DFT results

Sc2CoCuC [P4/mmm] was studied in r2SCAN, where its shortest Co–C bond length equals 1.78 Å, its shortest Sc–C bond length equals 2.27 Å and its shortest Sc–Cu bond length equals 2.88 Å. TiNiPt6 [P4/mmm] was studied in r2SCAN, where its smallest platinum–platinum separation d_min equals 2.74 Å, its shortest Ti–Pt bond length equals 2.74 Å and its shortest Ni–Pt bond length equals 2.75 Å.